First-principles data

## α-cristobalite SiO2(101) surface with 4.9 single silanol groups per nm², C atom (in C2H5F4W; bonded to 2 H, C and W) of the adsorbed product of the step O-WF5* + BEt3 → O-WEtF4* + BEt2F (earlier: WF6 binds at O-H and loses F as HF), adsorption density 0.61 nm⁻²
HSE06 ΔSCF on r2SCAN+rVV10 geometries results
remark: its lab check passed, but had no case like this; the product may have lower forms
C 1s core-electron binding energy (CEBE) from the adsorbate-free substrate's vacuum level on a scale anchored to one measured line: 290.14 eV